Within DFT-LDA, polar orthorhombic (Pca21) ZrO2 ((001) film, εxx = εyy = -3%) (remark: not checked against measurements) is found to have a computed band gap of 3.76 eV.
Within DFT-LDA, vacancy-compensated Sr-doped Pca2₁ ZrO2, Sr on 3.12% of cation sites and vacancies on 1.56% of O sites (in-plane lattice fixed to the polar phase's (001) plane at +2% biaxial strain, most stable orientation of this phase, one Zr31SrO63 special quasirandom structure) (remark: not checked against measurements) is found to have a computed band gap (counting any defect levels) of 3.51 eV.
monoclinic HfO2 (P21/c) alloyed with Lu and Nb at 3.12% and 3.12% of the metal sites, respectively (zero external stress, random alloy modelled by one Hf30LuNbO64 SQS) was studied in HSE06 on r²SCAN+rVV10 geometries (remark: not checked against measurements), where its computed band gap (counting any defect levels) equals 4.53 eV.
Within HSE, wz-Zn0.67Mg0.33O with 2.08% of the O sites vacant and no compensating defects (zero external stress, random alloy modelled by one Zn32Mg16O47 SQS) (remark: this method missed its lab check) is found to have a computed band gap (counting any defect levels) of 2.62 eV.
silicon-doped ZrO2 in the polar Pca2_1 phase, Si on 6.25% of cation sites (in-plane lattice fixed to the polar phase's (001) plane at -1% biaxial strain, most stable orientation of this phase, one Zr30Si2O64 special quasirandom structure) was studied in HSE06 on r²SCAN+rVV10 geometries (remark: not checked against measurements), where its computed band gap (counting any defect levels) equals 5.36 eV.
Within HSE06 on r²SCAN+rVV10 geometries, Ba-doped monoclinic ZrO2 (P21/c) with Ba on 3.12% of cation sites and charge-compensating vacancies on 1.56% of O sites (in-plane lattice fixed to the polar phase's (111) plane at +3% biaxial strain, most stable orientation of this phase, one Zr31BaO63 special quasirandom structure) (remark: not checked against measurements) is found to have a computed band gap (counting any defect levels) of 5.32 eV.
rutile TiO2 codoped with 1 In_Ti and 1 F_O per 8 f.u. (lowest-energy arrangement identified, zero stress, space group Cm (No. 8)) was studied in HSE06 on r²SCAN+rVV10 geometries (remark: not checked against measurements), where its computed band gap equals 3.67 eV.
vacancy-compensated Co-doped Pca2₁ Hf0.5Zr0.5O2, Co on 6.25% of cation sites and vacancies on 3.12% of O sites (cell relaxed to zero stress, single Hf15Zr15Co2O62 SQS, lowest-energy polarization inversion path found with no imposed uniformity, 32 f.u.) was studied in HSE06 on r²SCAN+rVV10 geometries, where its computed band gap (at the transition state) equals 4.41 eV.